First-principles data

formula, space group, system, method, remark, result
zinc(II) oxide (ZnO), Pnma, "(001) face, 10.4 Å film", DFT-HSE06, -, mean NN distance 1.892 Å; slab thickness between the outermost nuclei 7.865 Å; shortest interatomic distance d_min 1.864 Å
Hf4MoGe3, I4/mcm, "(100) face, 10.4 Å film", DFT-r2SCAN, -, mean NN distance 2.702 Å; slab thickness between the outermost nuclei 9.616 Å; shortest interatomic distance d_min 2.636 Å
RhPd4, R-3m, "(10-11) surface, 7.1 Å film", DFT-r2SCAN, -, mean NN distance 2.654 Å; slab thickness between the outermost nuclei 6.333 Å; shortest interatomic distance d_min 2.594 Å
Cs2PbCl2Br2, I4/mmm, "(100) face, 11.2 Å film", DFT-HSE06, -, mean NN distance 3.052 Å; slab thickness between the outermost nuclei 8.600 Å; shortest interatomic distance d_min 2.689 Å
Mo4C3, R3m, "(11-20) surface, 7.5 Å film", DFT-r2SCAN, -, mean NN distance 2.045 Å; slab thickness between the outermost nuclei 6.293 Å; shortest interatomic distance d_min 1.961 Å
HfNbCN, P3m1, "(11-20) face, 7.8 Å film", DFT-r2SCAN, -, mean NN distance 2.128 Å; slab thickness between the outermost nuclei 6.286 Å; shortest interatomic distance d_min 1.979 Å
β-BFO, Pnma, "(001) face, 5.4 Å film", DFT-PBEsol, not the ground state, mean NN distance 1.942 Å; slab thickness between the outermost nuclei 4.218 Å; shortest interatomic distance d_min 1.820 Å
HfSn2GeO8, Immm, "(010) face, 10.0 Å film", DFT-r2SCAN, -, mean NN distance 1.961 Å; slab thickness between the outermost nuclei 9.065 Å; shortest interatomic distance d_min 1.808 Å
Ru5Ni2, R-3m, "(0001) face, 14.8 Å film", DFT-r2SCAN, -, mean NN distance 2.555 Å; slab thickness between the outermost nuclei 12.53 Å; shortest interatomic distance d_min 2.507 Å
ScIn3GaN5, Imm2, "(100) face, 5.2 Å film", DFT-r2SCAN, -, mean NN distance 2.037 Å; slab thickness between the outermost nuclei 3.622 Å; shortest interatomic distance d_min 1.914 Å
IrNi, I41/amd, "(001) face, 7.5 Å film", DFT-r2SCAN, -, mean NN distance 2.555 Å; slab thickness between the outermost nuclei 5.563 Å; shortest interatomic distance d_min 2.549 Å
ScZr8, P6/mmm, "(10-10) face, 14.9 Å film", DFT-r2SCAN, -, mean NN distance 2.963 Å; slab thickness between the outermost nuclei 12.53 Å; shortest interatomic distance d_min 2.858 Å
AlSnS2, I4/mcm, "(100) face, 7.8 Å film", DFT-r2SCAN, -, mean NN distance 2.405 Å; slab thickness between the outermost nuclei 5.841 Å; shortest interatomic distance d_min 2.282 Å
NbNiSi, Pnma, "(001) surface, 10.5 Å film", DFT-r2SCAN, -, mean NN distance 2.399 Å; slab thickness between the outermost nuclei 9.232 Å; shortest interatomic distance d_min 2.262 Å
LaCoPdP2, P4/nmm, "(110) surface, 8.2 Å film", DFT-r2SCAN, -, mean NN distance 2.432 Å; slab thickness between the outermost nuclei 6.465 Å; shortest interatomic distance d_min 2.190 Å
Ag3CuAl3, I4mm, "(110) face, 8.4 Å film", DFT-r2SCAN, -, mean NN distance 2.669 Å; slab thickness between the outermost nuclei 6.535 Å; shortest interatomic distance d_min 2.431 Å
TiNb, I4/mmm, "(110) face, 11.4 Å film", DFT-r2SCAN, -, mean NN distance 2.755 Å; slab thickness between the outermost nuclei 9.590 Å; shortest interatomic distance d_min 2.697 Å
IrSn4, -, "(100)-oriented slab, about 13 Å thick, with Ga for the outermost Sn", DFT-PBEsol, -, mean NN distance 2.617 Å; thickness d from the bottommost to the topmost atom 11.55 Å; d_NN between a substituted site and the rest of the film 2.404 Å
Y6In2C, Fm-3m, "(111) face, 22.4 Å film", DFT-r2SCAN, -, mean NN distance 2.635 Å; slab thickness between the outermost nuclei 19.97 Å; shortest interatomic distance d_min 2.377 Å
Ti5CuAl4, P4/mmm, "(101) face, 11.1 Å film", DFT-PBEsol, -, mean NN distance 2.700 Å; slab thickness between the outermost nuclei 10.23 Å; shortest interatomic distance d_min 2.586 Å
tetragonal CsAgCl2, -, "(100) face, 12.4 Å film", DFT-HSE06, -, mean NN distance 2.814 Å; slab thickness between the outermost nuclei 10.57 Å; shortest interatomic distance d_min 2.502 Å
LaZn2In, -, "(001) film, about 8 Å thick (on the ordered crystal's own axes), with Sn for the outermost In", DFT-PBEsol, -, mean NN distance 2.791 Å; thickness d from the bottommost to the topmost atom 5.244 Å; d_NN between a substituted site and the rest of the film 2.884 Å
Mg8Ga, I4/mmm, "(001) surface, 4.4 Å film", DFT-r2SCAN, -, mean NN distance 2.890 Å; slab thickness between the outermost nuclei 2.453 Å; shortest interatomic distance d_min 2.797 Å
sodium copper trifluoride (NaCuF3), Pnma, "(001) face, 5.4 Å film", DFT-HSE06, -, mean NN distance 1.958 Å; slab thickness between the outermost nuclei 4.140 Å; shortest interatomic distance d_min 1.845 Å